Simulation summary

| formula | symmetry | system | method | calculated minimum direct energy gap [eV] |
|---|---|---|---|---|
| hexagonal CaCuAs | P-6m2, No. 187 | (11-20) surface plane, 8.1 Å thick film | HSE | 0.629 |